## bare (-111) surface of monoclinic HfO2, ligand transfer O* + SiF4 → O-SiF3* + F*, which hands F to a top Hf atom (originally bonded to 6 O), 1.31 nm² cell
r2SCAN+rVV10 results
remark: not checked against measurements; a higher saddle may lie on the way; the saddle covers only a later part of the step; the saddle covers only part of the step
reverse barrier: 0.11 eV